Calculated properties

compound & space group & case & functional & remark & bulk elastic modulus [GPa] & measured \\
\hline
1T-WS2 & - & - & vdW-DF2 & - & 45 & WS2 (P63/mmc): bulk modulus 61 GPa \\
Sn3Ti3Sc2Zr & Amm2, No. 38 & - & PET-MAD-S 1.6 (machine-learned potential) & doubtful: it relaxed to a cell whose proportions differ from the given one's by over 8% & 90 & - \\
NaScAsH & P63mc & on the lattice of NaAlAsH & MACE-MPA-0 (machine-learned potential) & - & 53 & - \\
In7NP6 & I-4m2 & - & PET-MAD-S 1.6+D3(BJ) (machine-learned potential) & - & 75 & - \\
TaW2Mo8 & C2/m & - & EAM (force field) & - & 280 & - \\
PS2 & P-3m1 & on the lattice of AsS2 & r2SCAN+D3(BJ) & - & 23 & - \\
NpN2 & Fm-3m, No. 225 & - & LDA & - & 280 & - \\
Ti2HfS6 & P-31m, No. 162 & - & r2SCAN+D3(BJ) & - & 43 & - \\
AlNb2 & I4/mmm, No. 139 & - & HSE06 & - & 151 & - \\
NiMo5 & Cmmm & - & SevenNet-l3i5 (machine-learned potential) & - & 229 & - \\
ordered Fe3Sn0.5Ge0.5 & P4/mmm, No. 123 & - & MACE-MPA-0 (machine-learned potential) & - & 152 & - \\
Cu7Rh & Fm-3m, No. 225 & - & PBEsol & - & 179 & - \\